DFT results

Crystal; Case; Method; Remark; Result
the gas-phase dissociative electron attachment e⁻ + As(iPr)Cl2 → AsCl2⁻ + iPr; -; CCSD(T)//ωB97X-D3(BJ); "not checked against measurements; a ground state's spin is unsure"; thermochemical threshold energy at 0 K 0.78 eV
Ru adatom on Pd(2 ML)/Ru(0001), pseudomorphic; -; r2SCAN+rVV10; "not checked against measurements; the added element's arrangement is assumed"; hopping diffusion barrier in the easiest direction 0.085 eV
wurtzite AlN with 12.5% Mg on the cation sublattice compensated by V_N on 4.17% of N sites; relaxed lattice parameters and positions (zero stress), one Al42Mg6N46 SQS, no configurational averaging; r2SCAN+rVV10; this method missed its lab check; electromechanical coupling kt² 10.3 %
TaF/TaSi2(10-12) (Si-terminated); -; rev-vdW-DF2; -; "net Bader charge on the adsorbate 0.60 e; work function change on adsorption (one adsorbate per 1.53 nm²) 0.14 eV; highest harmonic wavenumber of the adsorbate 625 cm-1"
gaseous SeH(tBu); name: (tert-butyl)hydridoselenium; ωB97M-V//ωB97X-D3(BJ); -; vertical ionization energy 8.58 eV
shorted metal-ferroelectric-metal structure of Pca2_1 Hf0.5Zr0.5O2(001) with W(110) as top and bottom electrodes; 8 cation planes thick, ordered alloy, bcc W strained to fit the film, abrupt single-domain model, polarization counted from cubic fluorite, with 1/2 O removed and 1/2 F added for each outermost cation at its top interface, polarized away from the top interface; r2SCAN+rVV10; not checked against measurements; "out-of-plane zero-field polarization of the structure in the film's middle (counted from cubic fluorite) 61.1 μC/cm²; electric displacement field in the film's middle 62.4 μC/cm²; out-of-plane strain in the film's middle (relative to the bulk at the same in-plane lattice) -0.3 %; mean out-of-plane polar cation-anion offset in the bulk 0.29 Å"
ZnO (wurtzite), Mg content 50% of cation sites; single-domain (0001) epitaxial film, +2% biaxial strain, alloy modeled by one Zn24Mg24O48 SQS; r2SCAN+rVV10; not checked against measurements; "piezoelectric constant e33 2.08 C/m²; piezoelectric constant e31 -0.62 C/m²; piezoelectric constant e15 -0.36 C/m²; piezoelectric constant e31,f of a clamped film -2.41 C/m²"
Sr3Ti2O7 in the Ruddlesden-Popper structure; epitaxial (001) film, 0% in-plane biaxial strain, I4/mmm symmetry; DFT-LDA; not checked against measurements; "strain energy relative to the stress-free cell 0.0 meV per formula unit; mean in-plane stress (positive if tensile) 0.0 GPa"
model SiOCH: methylated a-SiO2, 2.8 Si-CH3 nm⁻², 1.4 OH nm⁻²; bis(acetylacetonato)dicarbonylruthenium adsorbed, cell footprint 1.45 nm²; r2SCAN+rVV10; "one patch of a glass that a learned potential made; the slab may have a lower form"; "change in the cell's dipole moment on adsorption (positive if its positive end points outward) 0.14 e Å; zero-point correction to the adsorption energy 0.05 eV; harmonic entropy of adsorption (250 °C, 1 bar) -227 J/(mol K)"
shorted metal-ferroelectric-metal structure of Pca2_1 Hf0.5Zr0.5O2(001) with Mo(110) as top and bottom electrodes; 8 cation planes thick, ordered alloy, at +1% biaxial strain, bcc Mo strained to fit the film, abrupt single-domain model, polarization counted from cubic fluorite, at the interface that the polarization points away from; r2SCAN+rVV10; not checked against measurements; "distance from the film's outermost cations to the electrode's first plane 2.76 Å; buckling of the electrode's first plane 0.27 Å; Bader charge of the nearer half of the electrode 2.98 e/nm²; mean Bader charge of the film's outermost O -1.24 e; greatest height of the film's O beyond its outermost cations 1.47 Å"
gaseous GaBr3(py)⁺; doublet, cation of: tribromo(pyridine)gallium; ωB97X-D3(BJ); -; largest Br-Ga-N angle 113 degrees
clean molybdenum (110) surface; reaction Ru(chd)(CO)3 → Ru(chd)(CO)2* + CO* (Ru(chd)(CO)3 = tricarbonyl(1,3-cyclohexadiene)ruthenium), 1.12 nm² supercell, gas pressure 10 Pa; transition-state theory on r2SCAN+rVV10; "this method missed its lab check on sticking probabilities; the product can fall back, so it assumes a further step that takes 1 s"; "log10 of the net rate per site in s⁻¹, ignoring competing reactions (150 °C) 3.0; log10 of the net rate per site in s⁻¹, ignoring competing reactions (250 °C) 2.5; log10 of the net rate per site in s⁻¹, ignoring competing reactions (350 °C) 2.2; log10 of the net rate per site in s⁻¹, ignoring competing reactions (450 °C) 2.0"
Al0.75Sc0.25N (wurtzite), Gd content 4.17% of cation sites; stress-free, Al34Sc12Gd2N48 SQS supercell, one configuration, monodomain; DFT (PBEsol); not checked against measurements; "piezoelectric constant e33 2.32 C/m²; piezoelectric constant e31 -0.73 C/m²; piezoelectric constant e15 -0.31 C/m²; piezoelectric constant e31,f of a clamped film -2.07 C/m²"
a shorted capacitor of wurtzite AlN (0001) between Rh(111) electrodes; 8 cation planes thick, fcc Rh strained to fit the film, abrupt single-domain model; self-consistent HSE06 on r2SCAN+rVV10 geometries; "the same calculation in HSE06 missed its lab check; a hybrid is unreliable in the metal"; "electron barrier (interface that the polarization points away from) 3.92 eV; electron barrier (interface that the polarization points toward) 3.77 eV; hole barrier (interface that the polarization points away from) 1.75 eV; hole barrier (interface that the polarization points toward) 1.90 eV"
Al0.67Sc0.33N (wurtzite), B content 12.5% of cation sites; no applied stress, one quasirandom Al26Sc16B6N48 supercell, single-domain homogeneous reversal by way of the h-BN-type structure; r2SCAN+rVV10; -; "volume per cation site (at the transition state) 21.43 Å³; c/a ratio (at the transition state) 1.290; calculated band gap (at the transition state) 1.80 eV"
Co(CO)3(NO) adsorbed on Si-terminated CoSi2(111) precovered with 3.6 CO per nm²; 1.12 nm² cell; rev-vdW-DF2; -; "net Bader charge on the adsorbate -0.04 e; work function change on adsorption -0.09 eV; highest harmonic wavenumber of the adsorbate 2073 cm-1"
rearranged hydroxyl-terminated (OH) hexagonal La2O3(0001) slab after HF adsorption at 5.0 molecules nm⁻²; simulation cell with a 1.20 nm² cross-section parallel to the surface; r2SCAN+rVV10; a rebuilt layer, which a real surface needn't reach; "mean Bader charge before the modification (surface La bonded to 1 F of the added atoms) 2.13 e; mean Bader charge after the modification (surface La bonded to 1 F of the added atoms) 2.18 e; mean length of the intact back bonds to O before the modification (surface La bonded to 1 F of the added atoms) 2.496 Å; mean length of the intact back bonds to O after the modification (surface La bonded to 1 F of the added atoms) 2.563 Å"
SiHMe3 adsorbed on bare C54-TiSi2(001); coverage 0.64 per nm², reacted: split into SiC3H9 (on Si and Ti) and H (on Si and Ti), 1 Si-H bond opened; optB88-vdW; "not checked against measurements; the thin slab distorts; the surface is metastable, as it has a lower form; other products may be lower"; reactive adsorption energy from the gas (negative if exothermic) -0.97 eV
monoclinic HfO2; manganese on the hafnium site, charge -2, spin 5/2, about C1 symmetry, nucleus: O with 3 Hf at 2.08 to 2.20 Å and 1 Mn at 2.34 Å, 2.34 Å from the atom with the most spin; PBEsol on HSE06 geometries; -; "isotropic ¹⁷O hyperfine coupling a -6.11 MHz; axial ¹⁷O hyperfine coupling b (A∥ = a + 2b) -1.23 MHz; quadrupole coupling eQVzz/h of ¹⁷O 0.41 MHz; net spin on the atom (in its Voronoi cell) 0.047 electrons"
gas-phase formation of NbClI4 and HI from NbI5 and HCl by protonolysis; -; ωB97X-D3(BJ); -; "reaction entropy at 298 K and 1 bar 9.2 J/(mol K); zero-point contribution to the reaction enthalpy -1.9 kJ/mol"
amorphous In-Ga-Zn oxide (In:Ga:Zn = 4:2:3); O atom (of those within 4 Å) whose 1s level changes most at an O vacancy (charge +2); LAK with a full core hole on r2SCAN geometries; "such values missed their lab check; a learned potential made the glass; some sites aren't minima in HSE06; some sites include a lasting rearrangement of the glass"; "centroid of the O K-edge absorption (over 528 to 548 eV, with 1 eV broadening, calibrated to ZnO's measured peak, highest of 16 sites) 538.98 eV; scatter (1σ) of the centroid of the O K-edge absorption (over 16 sites) 0.32 eV; shift of the onset of the O K-edge absorption (relative to the same atom without the defect, mean over 16 sites) -0.12 eV; shift of the onset of the O K-edge absorption (relative to the same atom without the defect, lowest of 16 sites) -1.04 eV; shift of the onset of the O K-edge absorption (relative to the same atom without the defect, highest of 16 sites) 0.74 eV; scatter (1σ) of the shift of the onset of the O K-edge absorption (over 16 sites) 0.47 eV"
reaction Al(EtCp)(CH3)* → Al(CH3)* + (EtCp)* on Al-terminated RuAl(100); -; harmonic transition-state theory on optB88-vdW//rev-vdW-DF2; "the same calculation in rev-vdW-DF2 missed its lab check on barriers; only an estimate, as no saddle converged"; "log10 of the forward rate constant in s⁻¹ (200 °C) 5.2; log10 of the forward rate constant in s⁻¹ (300 °C) 6.6; log10 of the forward rate constant in s⁻¹ (400 °C) 7.6; log10 of the backward rate constant in s⁻¹ (300 °C, per site at unit coverages) 8.5"
antiparallel bilayer of CdI2-type PbCl2 on InSe in AbbA AcB stacking; stacking listed bottom to top, anions in uppercase, layers strained to a common in-plane lattice constant; DFT-LDA; not checked against measurements; "energy relative to AbbA BaC stacking 64.43 meV per unit cell; interlayer spacing between the facing atomic planes 3.590 Å; electrostatic potential step (vacuum above minus below) 23.9 mV"
the gas-phase dissociative ionization e⁻ + ReO3Cl → ReO3 + Cl⁺ + 2 e⁻; -; r2SCAN-D4//ωB97X-D3(BJ); not checked against measurements; thermochemical threshold energy at 0 K 17.42 eV
rutile-type TiO2 with 2 substitutional Ga on the Ti sublattice and 1 vacancy on the O sublattice per 8-formula-unit cell; most stable configuration found, (001)-oriented film, 0% in-plane biaxial strain, Cm symmetry, axes of the ideal rutile cell, a ≤ b; DFT-LDA; not checked against measurements; "lattice constant a 4.550 Å; lattice constant b 4.550 Å; lattice constant c 2.946 Å; volume per formula unit 30.48 Å³; largest deviation of a cell angle from 90° 1.8 degrees"
the gas-phase dissociative ionization e⁻ + RuF2(OH) → RuF2 + OH⁺ + 2 e⁻; -; r2SCAN-D4//ωB97X-D3(BJ); not checked against measurements; thermochemical threshold energy at 0 K 15.67 eV
the aqueous cleavage of the Ga-O bond of Ga(OH)2(H2O)-OGa(OH)2(H2O) (a cluster model of Ga2O3) by HF; 3 further explicit waters, etchant at 1 mol/L, a path on which the metal first binds the new group; r2SCAN-D4/SMD//B3LYP-D4; "this method missed its lab check; includes the metal's uptake of water; the metal may hold too few waters; forms with a further bridge, which can be much lower, were left out"; "Gibbs energy of the reactant complex relative to the separated reactants (25 °C) -16.2 kJ/mol; Gibbs energy of the first transition state relative to the separated reactants (Ga-F forms, 25 °C) 9.9 kJ/mol; Gibbs energy of the intermediate relative to the separated reactants (with the bond whole and a new group other than water on the metal, 25 °C) -32.0 kJ/mol; Gibbs energy of the second transition state relative to the separated reactants (Ga-O breaks, 25 °C) -1.0 kJ/mol; Gibbs energy of the product complex relative to the separated reactants (25 °C) -22.9 kJ/mol"
clean tungsten (110) surface; "reaction [C6H5N]H* + Mo(NtBu)2(NMe2)2 → [C6H5N]Mo(NtBu)2(NMe2)* + HNMe2 (Mo(NtBu)2(NMe2)2 = bis(tert-butylimido)bis(dimethylamido)molybdenum) at a full inhibitor layer of aniline (bound by aniline → C6H6N* + ½ H2; 2.0 per nm²), 1.48 nm² supercell, gas pressure 10 Pa"; transition-state theory on rev-vdW-DF2//r2SCAN+rVV10; "not checked against measurements; from a constrained structure, not a true saddle; with estimated vibrations"; "log10 of the net rate per site in s⁻¹, ignoring competing reactions (150 °C) 1.2; log10 of the net rate per site in s⁻¹, ignoring competing reactions (250 °C) -0.3; log10 of the net rate per site in s⁻¹, ignoring competing reactions (350 °C) -1.3"
Ge(100)-(2×1):H with one H per dimer atom; reaction Ge-H* + GeH4 → Ge-GeH3* + H2, 1.28 nm² supercell, gas pressure 10 Pa; transition-state theory on rev-vdW-DF2//r2SCAN+rVV10; "this method missed its lab check on sticking probabilities; other bonds change too"; "Arrhenius activation energy of the reaction from the adsorbed state (250 °C) 1.53 eV; log10 of the rate constant of the reaction from the adsorbed state in s⁻¹ (250 °C) -2.6; log10 of the reverse rate constant in s⁻¹ (250 °C) -8.6; log10 of the reaction probability per collision (250 °C) -15.8"
amorphous HfO2 between TiN(001) electrodes with 5.2 more O per nm²; "O atom (bonded to 1 B at 1.38 Å and 2 Hf at 2.15 to 2.26 Å; bonded to the added B; 3.5 Å into the amorphous HfO2 from the electrode's outer plane) at interstitial B (2.4 Å into the amorphous HfO2 from the electrode's outer plane) in a stack"; LAK ΔSCF on r2SCAN geometries; "atoms' shifts narrowly missed their lab check; one small model of the interface; the stack has a lower, rebuilt form; includes a wider rearrangement of the stack; the shift's zero is unsure by a few tenths of an eV"; core-level O 1s binding-energy shift (relative to the mean line 3 to 5.5 Å from the metal in the amorphous HfO2 without the defect) 1.50 eV
gaseous Mo(CO)2(PH3)⁺; doublet, cation of: dicarbonyl(phosphine)molybdenum; PBE0-D3(BJ)//ωB97X-D3(BJ); a ground state's spin is unsure; electronic energy of the quartet relative to the doublet 0.22 eV
base-centered orthorhombic (BCO) TiNi; r2SCAN-relaxed structure, a < c < b; HSE06 hybrid DFT; -; ballistic conductance per area (across the (111) plane) 0.385 ×10¹⁵ S/m²